DFT results

At the LDA on r2SCAN+rVV10 geometries level, Hf dopant on the Zr site at the 180° (100) domain wall in orthorhombic Pca2_1 Hf0.5Zr0.5O2 (with the tetragonal pattern reversed and the polar layers in register, cations ordered in planes that alternate along c, charge 0, defect at (0.5, 0, 0.5) of the non-polar parent's cell, one defect per 51 Å² of wall, wall moving with oxygen crossing the cation plane) (remark: not checked against measurements) shows an easier-direction activation barrier for a domain-wall step across the defect of 0.128 eV, an energy barrier for the DW to step through the point defect, hard direction of motion of 0.147 eV, an overall migration barrier of the domain wall past the defect in the easier direction of 0.157 eV, a largest overall uphill energy for the domain wall to get past the defect, harder of the two directions of 0.160 eV and a domain-wall propagation barrier in the absence of the defect, at equal wall area of 0.138 eV.
According to LDA on r2SCAN+rVV10 geometries, O-for-N substitution at the (21-30) 180° domain wall of wurtzite-structure AlN (IDB* with kinks 2.5 u.c. apart, migration step = shift of the existing kinks, q = +1, A_wall = 82 Å² per defect) (remark: not checked against measurements; uncorrected for its images' field, which can attract the wall) has an easier-direction activation barrier for a domain-wall step across the defect of 0.813 eV, an energy barrier for the DW to step through the point defect, hard direction of motion of 0.815 eV, an overall migration barrier of the domain wall past the defect in the easier direction of 1.115 eV and a largest overall uphill energy for the domain wall to get past the defect, harder of the two directions of 1.175 eV.
At the r2SCAN on r2SCAN+rVV10 geometries level, V_O at the 180° domain wall parallel to (010) in the polar orthorhombic Pca2₁ phase of HfO2 (tetragonal order parameter of opposite sign on the two sides, polar layers in registry, local Pbca stacking, charge q = +1, defect at (0.25, 0.75, 0.25) referred to the nonpolar parent cell, O site (CN 3), 53 Å² of wall per defect, wall moves by O shifting across the cation plane) (remark: not checked against measurements; uncorrected for its images' field, which can attract the wall) shows an easier-direction activation barrier for a domain-wall step across the defect of 0.821 eV, an energy barrier for the DW to step through the point defect, hard direction of motion of 0.917 eV, an overall migration barrier of the domain wall past the defect in the easier direction of 1.012 eV and a largest overall uphill energy for the domain wall to get past the defect, harder of the two directions of 1.013 eV.